Within LC-ωPBE-D3(BJ)/SMD//B3LYP-D4, the aqueous cleavage of the Ge-O bond of GeH(GeH3)2-OH (a cluster model of germanium) by HF with H3O⁺ (3 additional explicit water molecules, 1 M preassociated etchant, associative pathway) (remark: this method missed its lab check; a structure keeps a stray imaginary mode) is found to have a Gibbs energy of activation for TS1 measured from the separated reactants (Ge-F formation and H transfer, 25 °C) of 12.2 kJ mol⁻¹.
Within LC-ωPBE-D3(BJ)/SMD//B3LYP-D4, the aqueous cleavage of the Si-H bond of SiH(SiH3)2-H (a cluster model of silicon) by water (3 further explicit waters, in pure water, associative path) (remark: this method missed its lab check; in ωB97M-V/SMD it lies below a neighboring minimum, so is no barrier from that side) is found to have a ΔG(separated reactants → TS1) for Si-O formation with 2 H transfers at 25 °C of 122.2 kJ mol⁻¹.